{"formula": "InTe", "sg": "P63/mmc, #194", "case": "temperature: 600, bands: hse06, carriers: holes, doping: 19", "xc": "strained cells' levels (r2SCAN, without spin-orbit coupling)", "holes' deformation potential [eV]": 2.5}
{"formula": "SmBiV2W2O12", "sg": "Pc, #7", "xc": "r2SCAN+U", "remark": "without scattering by spins", "lattice thermal conductivity along a at 300 K by the Boltzmann equation in r2SCAN+U [W/(m K)]": 4.10, "lattice thermal conductivity along b at 300 K by the Boltzmann equation in r2SCAN+U [W/(m K)]": 2.61, "lattice thermal conductivity along c at 300 K by the Boltzmann equation in r2SCAN+U [W/(m K)]": 3.12, "lattice thermal conductivity in its best direction at 300 K by the Boltzmann equation in r2SCAN+U [W/(m K)]": 4.11, "mean lattice thermal conductivity with one isotope of each element at 300 K by the Boltzmann equation in r2SCAN+U [W/(m K)]": 3.29}
{"formula": "Ba6Mg11F34", "sg": "P-1, #2", "case": "temperature: 300", "xc": "DFT (r2SCAN)", "lattice thermal conductivity along c at 300 K by the Boltzmann equation in r2SCAN [W/(m K)]": 1.82}
{"formula": "BeB2CN4", "sg": "I-4, #82", "xc": "DFT (r2SCAN)", "volume [Å³/atom]": 6.0}
{"formula": "LiCu5Al6Si11P20Se4", "sg": "P1", "xc": "hybrid DFT (HSE06)", "calculated band gap [eV]": 2.02}
{"formula": "ordered Sr0.5Ca0.5B6O4N4", "sg": "C2, #5", "xc": "hybrid DFT (HSE06)", "volume [Å³/atom]": 10.4}
{"formula": "KNaRuOsO6", "sg": "P63mc, #186", "xc": "r2SCAN+rVV10", "formation energy [eV/atom]": -1.44}
{"formula": "W", "xc": "DFT (r2SCAN)", "shear modulus [GPa]": 162, "Young's modulus [GPa]": 416, "experiment": "shear modulus = 160.6 GPa (293 K), Young's modulus = 410 GPa (bcc, 293 K)"}